| Compound | System | Method | Remark | Result |
|---|---|---|---|---|
| a-InGaZnO (In:Ga:Zn = 2:2:1) | O atom (bonded to 1 In, 1 Ga and 2 Zn; 3.69 Å from the defect) at interstitial H (charge -1; as a hydroxyl; nearest metals Zn at 2.5 Å, In at 2.7 Å, Zn at 2.7 Å, In at 3.0 Å and Ga at 3.1 Å) | DFT-r2SCAN | not checked against measurements; a learned potential made the glass; metals trap two of the electrons, and in HSE06 such forms are almost never as stable as charge +1; without the cell's charged background, about 0.2 eV higher per unit of positive charge; with the core hole its sign may differ | initial-state chemical shift of the O 1s binding energy from its mean in the defect-free film -0.01 eV; initial-state ΔBE(O 1s) vs. the same atom without the defect -0.13 eV |
| bare Mo(110) | reaction Ru(EtCp)2 → C14H17Ru* + H* (by C-H scission; Ru(EtCp)2 = bis(ethylcyclopentadienyl)ruthenium) at a full inhibitor layer of butanethiol (bound by BuSH → C4H9S* + ½ H2; 5.9 per nm²), less one molecule per cell,, 1.54 nm² cell | rev-vdW-DF2//r2SCAN+rVV10 | not checked against measurements; an unconfirmed saddle; the inhibitors move aside, over an unknown barrier | transition-state energy relative to the separated reactants 1.26 eV; ETS − EIS, with the adsorbed state as initial state (IS) 1.88 eV; shift of the transition-state energy by the inhibitor, inhibited less uninhibited surface, each at its best site 3.95 eV |